Simulation summary

Crystal  Symmetry  System  Method  Result
orthorhombic Sn2Ni2Cu3Ag  Amm2  +3% biaxial strain in the (010) plane  DFT (PBE)  d_max from Sn to its first coordination shell 2.937 Å; strain perpendicular to the (010) plane -2.988 %
monoclinic SnSi5C6  Cm  -3.6% biaxial strain in the (001) plane  r2SCAN meta-GGA  d_max from Sn to its first coordination shell 2.110 Å; strain perpendicular to the (001) plane 1.705 %